Simulation summary

* OH-terminated β-Ga2O3(010) with 5.8 terminal OH/nm² plus 5.8 bridging OH/nm², reaction O-H* + Ti(NMe2)4 → O-Ti(NMe2)3* + HNMe2 (first ligand exchange), A = 1.37 nm² per surface cell: r2SCAN+rVV10 (remark: not checked against measurements) pre-reaction adsorption energy, negative when bound -1.18 eV, E_rxn (separated products vs. separated reactants) -1.39 eV, energy of the separated products relative to the separated reactants, at the best site found -1.62 eV, pre-desorption reaction energy, from separated reactants to adsorbed products -1.88 eV, product desorption energy 0.49 eV
* niobium carbide NbC (Fm-3m), vacancy-assisted Si migration, C sublattice, paired with V_C, rich limits at the elemental references or the onset of spontaneous vacancy formation, other compounds not considered: optB86b-vdW on r2SCAN geometries (remark: the same calculation in r2SCAN missed its lab check; diffusion in real samples may be far faster) activation energy for diffusion including vacancy formation in the niobium-rich limit 2.50 eV, activation energy for diffusion including vacancy formation in the carbon-rich limit 2.63 eV
* elementary step HCHO* → HCO* + H* on I-covered Mo(110) with 6.2 preadsorbed I atoms per nm², in-plane cell area 1.12 nm²: RPBE//rev-vdW-DF2 (remark: not checked against measurements) ΔEr (each adsorbed species calculated separately) -0.50 eV
* Zn adatom on bare ZrN(100): rev-vdW-DF2 (remark: the same calculation in r2SCAN+rVV10 missed its lab check on metal adatoms; the program warned about an electronic state) ΔE_ads from the free atom (negative = exothermic) -0.519 eV
* bare diamond(100), with symmetric dimers (2×1), C atom (bonded to 3 H and C; C-C 1.49 Å) of intact adsorbed acetylacetone (enol), coverage 0.99 per nm²: HSE06 ΔSCF on r2SCAN+rVV10 geometries (remark: not checked against measurements; at best metastable, as a reacted form is lower) C 1s BE shift from Hacac vapor (reference atom: C bonded to 3 H and C, heavy-neighbor distance 1.49 Å) -0.87 eV
* *C2H2 → *CHC + *H over Ir(100): harmonic transition-state theory on optB88-vdW//rev-vdW-DF2 (remark: the same calculation in rev-vdW-DF2 missed its lab check on barriers) log₁₀ of the forward rate constant kf (s⁻¹) at 200 °C 3.9, log₁₀ of the forward rate constant kf (s⁻¹) at 300 °C 5.6, log₁₀ of the forward rate constant kf (s⁻¹) at 400 °C 6.8, log₁₀(k_−1/s⁻¹), reverse step, per site with θ = 1 for each reacting adsorbate, T = 300 °C 6.5, log10 of the fraction of gas-phase collisions with the surface that lead to reaction at 300 °C 0.0
* monoclinic ZrO2, Ba at the Zr position (Ba_Zr), N↑ − N↓ equivalent to 1 μB at q = -1 and 0 μB at q = -2: DD-r2SCAN (remark: one charge is never the lowest (negative U)) ΔQ (-1/-2) 4.03 amu^½ Å, largest single-atom relaxation between charge states -1 and -2 0.32 angstrom
* amorphous multicomponent oxide with In, Ga and Zn cations in a mole ratio of 4:1:1, O atom (bonded to 3 In and 1 Zn; 3.30 Å from the defect) at interstitial H (charge -1; as a hydroxyl; nearest metals Zn at 2.4 Å, In at 2.7 Å, In at 3.1 Å, Ga at 3.1 Å and Ga at 3.2 Å): r2SCAN (remark: such values missed their lab check; a learned potential made the glass; it may ionize in a larger cell; metals trap two of the electrons, and in HSE06 such forms are almost never as stable as charge +1; includes a lasting rearrangement of the glass) oxygen-17 quadrupolar coupling C_Q 2.46 MHz, electric field gradient asymmetry parameter 0.86
* zircon-type HfSiO4, B–vacancy defect pair (B_Si–Vac_O), charge +2, spin 1/2, about Cs symmetry, nucleus: O with 1 B at 1.34 Å and 2 Hf at 2.19 to 2.31 Å, 2.39 Å from the atom with the most spin, mean of 2 alike: HSE06 ¹⁷O HFC principal value Aii (lowest in magnitude) 6.93 MHz, ¹⁷O A-tensor eigenvalue of intermediate magnitude 7.24 MHz, ¹⁷O HFC principal value Aii (greatest in magnitude) -28.1 MHz, core contribution to the ¹⁷O Fermi contact term 9.60 MHz
* Y3Al5O12 garnet, Se at the O position (Se_O), chemical potentials referenced to the elemental phases: r2SCAN with HSE06 band edges (remark: not checked against measurements) defect formation enthalpy with the Fermi energy at midgap 7.01 eV, ground-state defect charge for EF − EV = Eg/2 0.00 e
* ZrSiO4 (I41/amd), vacancy of O next to a vacancy of O, charge +1, spin 1/2, about C2v symmetry, nucleus: O with 1 Si at 1.63 Å and 2 Zr at 2.16 to 2.24 Å, 3.52 Å from the atom with the most spin, mean of 4 alike: r2SCAN on HSE06 geometries (remark: in a test radical the isotropic part was over 25% off the all-electron value) isotropic hyperfine interaction with the oxygen-17 nucleus -3.87 MHz, anisotropic ¹⁷O hyperfine coupling constant b (A∥ = a + 2b) -1.71 MHz
* amorphous multicomponent oxide with In, Ga and Zn cations in a mole ratio of 2:1:2, Ga atom (bonded to 4 O at 1.82 to 1.88 Å) (the higher in coupling of 2 such), quenched, defect-free, sample ID 5: r2SCAN (remark: such values missed their lab check; a learned potential made the glass) NQCC C_Q for Ga-71 19.1 MHz, electric field gradient asymmetry parameter 0.52